First-principles data

According to r²SCAN, the (01-12) surface of Sc3HfAl8 (R3m) (ending in 2 Sc over 2 Al) has an E_vac − E_F of 3.6 eV.

According to HSE, Ag1 Cd1 Ga1 Te3(0 1 0) surface (Cm) (terminated by Ag1 Cd1 Ga1 Te3 over Ag1 Cd1 Ga1 Te3, from the bulk band edges) has an electron affinity (EA) of 4.4 eV.

At the r2SCAN with HSE06 band edges level, substitutional zinc on the magnesium site (ZnMg) in rutile MgF2 (P4_2/mnm) (remark: further charges may be stable) shows a spectral width of the emission at T = 300 K (e⁻ capture, initial q = +1) of 0.87 eV.

At the r2SCAN+rVV10 with HSE06 band edges level, a vacant indium site (VIn) in monoclinic InSe (remark: further charges may be stable) shows a (+/3+) thermodynamic transition level above the valence band edge of 0.05 eV, a (+/3+) thermodynamic transition level below the conduction band edge of 1.53 eV, a (0/+) thermodynamic transition level above the valence band edge of 0.32 eV, a (0/+) thermodynamic transition level below the conduction band edge of 1.25 eV, a (-/0) thermodynamic transition level above the valence band edge of 0.36 eV and a (-/0) thermodynamic transition level below the conduction band edge of 1.22 eV.